First-principles data

formula	space group	case	functional	remark	result	observed
AlGa3Sb4	#160	+1% axial strain in the [0001] direction	r²SCAN+D3(BJ)	-	mean atomic volume 28.8 Å3/atom	-
SnHf2SiO8	#35	-	PW91	-	m_h* (harmonic average over directions) 2.047 m0	-
h-BN	-	-1.6% axial strain in the [11-20] direction	GFN1-xTB (tight binding)	-	lowest zone-center optical phonon frequency (negative if imaginary) 18.66 cm-1	-
W5TaN6	#6	(001) in-plane biaxial strain of +1.6%, no out-of-plane cell relaxation	PET-OMat-S (machine-learned potential)	-	strain energy per atom 12.85 meV per atom; average in-plane stress (tensile positive) 11.78 GPa	-
ZrReS4	P-6m2	-	DFT-LDA	-	mean atomic volume 18.8 Å3/atom	-
CrB-type VB	#63	(001) in-plane biaxial strain of +1.5%, no out-of-plane cell relaxation	WC	-	density of states N(E) averaged over approximately E_F ± 0.2 eV 0.321 states/eV per atom; Fermi-surface average of v_F 3.781 10⁵ m/s	-
Sn3VS4Se4	#164	-2% axial strain in the [1-100] direction	PBE+D3(BJ)	-	mean atomic volume 22.3 Å3/atom	-
Sc6GaC2Bi	#123	-	PET-MAD-S 1.6 (machine-learned potential)	-	lowest zone-center optical phonon frequency (negative if imaginary) 91.64 cm-1	-
K2VSbO6	Fm-3m	at 9 GPa	DFT (PBE)	-	lowest zone-center optical phonon frequency (negative if imaginary) 147.7 cm-1; birefringence Δn (n_e − n_o) 0.000	-
1T-HfSe2	-	-0.5% axial strain in the [11-20] direction	PBE+D3(BJ)	-	a-axis length 3.714 angstrom; cell parameter along the c axis 6.071 angstrom; volumetric mass density 7.727 g/cm^3; mean NN distance 2.666 angstrom; minimum first-shell distance around Hf 2.666 angstrom; maximum distance from Hf to its first-shell neighbors 2.670 angstrom	unstrained HfSe2 (CdI2 type, P-3m1): a = 3.748 Å; unstrained HfSe2 (P-3m1): density = 7.46 g/cm³
PtCoSi2	#31	-	r2SCAN meta-GGA	doubtful: it includes the strain energy of another functional's geometry	ΔE_f -0.56 eV/atom	-
Al4GaP5	#119	-	GFN1-xTB (tight binding)	-	mean atomic volume 21.6 Å3/atom	-